Computed values

B1 InAs | PET-MAD-S 1.6 (machine-learned potential) | bulk modulus K: 62 GPa [measured: bulk modulus = 40.6 GPa (rock-salt, high-pressure phase, extrapolated to zero pressure, EDXD)]
PbSnO3 in Pm-3m, at the lattice parameters of BaSnO3 | MACE-MPA-0 (machine-learned potential) | bulk modulus K: 111 GPa
AlBNAs in R3m | DFT (PBEsol) | bulk modulus K: 153 GPa
In5P3As2 in I-4m2 | GFN1-xTB (tight binding) | bulk modulus K: 62 GPa